First-principles data

AgIn4Zn (I422), (321) slab | DFT-r2SCAN | γ_surf 0.54 J m-2